Calculated properties

Within r²SCAN, ThZrN2Te [P21/m] is found to have a distance to the next valence band of 0.62 eV.
Within r²SCAN+rVV10, BaMg2Bi2 [I4/mmm] is found to have a distance to the next valence band of 0.53 eV.
KLiMg2Br6 [C2/c] was studied in r²SCAN+rVV10, where its distance to the next valence band equals 0.00 eV.
Ac2Ti2O5S2 [I4/mmm] was studied in r²SCAN, where its distance to the next valence band equals 0.00 eV.